DFT results

MoF(a) → Mo(a) + F(a) dissociation step on the Mo(111) facet by optB88-vdW//rev-vdW-DF2 (remark: the same calculation in rev-vdW-DF2 missed its lab check) → forward barrier Ea,fwd, referenced to the adsorbed reactant 0.45 eV
elementary step Al(CH₃)₂BrCl* → Al(CH₃)BrCl* + CH₃* on Al₃Sc(111) with mixed Al/Sc termination by rev-vdW-DF2 (remark: this method missed its lab check; only an estimate, as no saddle converged) → forward barrier Ea,fwd, referenced to the adsorbed reactant 0.59 eV
reaction Mo(CH3C(CH2)(CH3)N)((CH3)3CN)(N(CH3)2)2* → Mo((CH3)3CN)(N(CH3)2)2* + CH3C(CH2)(CH3)N* on Si-terminated tetragonal MoSi2(112) by r2SCAN+rVV10//rev-vdW-DF2 (remark: the same calculation in rev-vdW-DF2 missed its lab check; the barrier may be far too high, as the path may not begin at the reactant's lowest pose) → forward barrier Ea,fwd, referenced to the adsorbed reactant 1.51 eV
BCl(a) → B(a) + Cl(a) dissociation step on the Ni(111) facet by rev-vdW-DF2 (remark: this method missed its lab check) → forward barrier Ea,fwd, referenced to the adsorbed reactant 1.22 eV